DFT results

r2SCAN ΔSCF on r2SCAN+rVV10 geometries gives a surface Ru atom (bonded to 9 Ru, and to Al of the adsorbate; level with the adsorbate-free surface's top heavy atom; one of 2 alike) beside reacted AlMeCl2 (split into CH3AlCl (on Ru) and Cl (on Ru)) on bare Ru(0001) (coverage 0.99 per nm²) (remark: its lab check passed, but had no case like this; other products may be lower) a Ru 3d5/2 core-electron binding energy (CEBE) from EF on a scale anchored to one measured line of 279.46 eV, a Ru 3d5/2 core-level shift with respect to the substrate line of -0.53 eV, a Ru 3d5/2 initial-state shift vs. the substrate line of -0.48 eV and a Ru 3d5/2 core-level shift from the substrate line (final-state part only) of -0.05 eV.